DFT results

We ran DFT (PBE) on an atomically thin sheet of Ga3Te2Se and found that its energy of mixing from GaTe and GaSe as such sheets is 8.218 meV/atom.

When an atomically thin sheet of Ga3TeSe2 is calculated with TPSS (remark: doubtful: it includes the strain energy of another functional's geometry), the energy of mixing from GaTe and GaSe as such sheets is 8.531 meV/atom.

We ran DFT (PBEsol) on an atomically thin sheet of ordered GaTe0.5Se0.5 and found that its energy of mixing from GaTe and GaSe as such sheets is 13.36 meV/atom.

When a sheet of Ga6TeSe5 is calculated with PET-OMat-S (machine-learned potential), the energy of mixing from GaTe and GaSe as such sheets is 5.735 meV/atom.